Simulation summary

Task: estimate the r²SCAN result for S6Sr2UV (space group P-1, #2).
Answer: other spins edge below the valence band top 0.61 eV and other spins edge above the conduction band bottom 0.92 eV

Task: estimate the r²SCAN+rVV10 result for GeSb3Te6 (space group P21/m, #11) (remark: elastically unstable).
Answer: elastic constant (C44) 1.3 GPa, elastic constant (C55) 10.8 GPa, elastic constant (C66) 10.7 GPa, elastic constant (C15) 4.3 GPa, elastic constant (C25) 4.5 GPa and elastic constant (C35) -3.1 GPa

Q: What does r²SCAN give for Tl2AgGaF6 (space group Fm-3m)?
A: The calculated least direct gap is 3.24 eV and the calculated band gap with spin-orbit coupling is 3.02 eV.

Q: What does r²SCAN give for AlFe2Hf2 (space group Cmmm, #65)?
A: The field gradient Vzz (Hf) is -6.79 ×10²¹ V/m², the field gradient's asymmetry (Hf) is 0.72, the quadrupole coupling size (Hf) is 553 MHz, the highest NQR line (Hf) is 112 MHz, the field gradient Vzz (Fe) is 6.16 ×10²¹ V/m² and the field gradient's asymmetry (Fe) is 1.

Q: What does r²SCAN+rVV10 give for C8H10CdK2N2 (space group C2/c, #15)?
A: The field gradient Vzz (Cd) is 3.25 ×10²¹ V/m², the field gradient's asymmetry (Cd) is 0.56, the field gradient Vzz (N) is -7.50 ×10²¹ V/m², the field gradient's asymmetry (N) is 0.07, the quadrupole coupling size (N) is 3.71 MHz and the highest NQR line (N) is 2.85 MHz.

Q: What does r²SCAN+U give for Na2FeH2F8 (space group C2/m)?
A: The mean Bader basin volume (Na) is 8.1 Å³, the mean Bader basin volume (Fe) is 6.3 Å³, the mean Bader basin volume (H) is 0.9 Å³ and the mean Bader basin volume (F) is 14.6 Å³.

Task: estimate the r²SCAN+rVV10 result for Br6CaLi2Sr (space group R3, #146).
Answer: electron mass (in the ab plane) 0.36 m_e and electron mass (along c) 0.39 m_e

Task: estimate the r²SCAN shifted to the HSE06 gap + spin-orbit coupling result for BiO4P (space group Pmn21, #31).
Answer: onset of direct absorption at 1 per μm 3.82 eV, calculated onset above band gap 0.11 eV, onset of direct absorption at 10 per μm 4.06 eV, direct absorption at 589 nm 0.00 per μm and efficiency of an ideal solar cell 0.5 μm thick by direct absorption 0.2 %

Task: estimate the r²SCAN result for Sr2IrInN (space group P4/mmm).
Answer: absorption of a small sphere in water (400 to 700 nm) 30 μm²/μm³ and absorption of a small sphere in water (700 to 1350 nm) 6.0 μm²/μm³

Q: What does r²SCAN give for TlNpO3(TeO3) (space group P1)?
A: The hole mass (at 25° from the normal to the ab plane) is 1.2 m_e, the hole mass (at 24° from [11−1]) is 3.2 m_e and the hole mass (at 17° from b) is 6.2 m_e.

Q: What does r²SCAN give for Ag2F3 (space group C2/c)?
A: The distance to the next valence band of its spin is 0.06 eV.

Task: estimate the r²SCAN result for ZrNi6Sn (space group P4/mmm).
Answer: reflectance (450 nm) 49 %, reflectance (550 nm) 61 %, reflectance (633 nm) 68 % and reflectance (650 nm) 70 %

Task: estimate the r²SCAN result for Ga3Pt2Sr4 (space group C2/m, #12).
Answer: bulk modulus 41 GPa

Task: estimate the r²SCAN result for Cu2GaPd8 (space group C2/m, #12).
Answer: volume 14.2 Å³ per atom

Task: estimate the r²SCAN result for Hf4Zr3In (space group Immm).
Answer: plasma frequency 2.91 eV, rms Fermi velocity 2.79 ×10⁵ m/s, resistivity times mean free path 17.4 ×10⁻¹⁶ Ω m², lowest plasma frequency 2.50 eV, highest plasma frequency 3.11 eV and resistivity times mean free path along best axis 14.9 ×10⁻¹⁶ Ω m²

Task: estimate the r²SCAN+rVV10 result for Ba4MnP4 (space group P42/nmc, #137).
Answer: calculated band gap 0.00 eV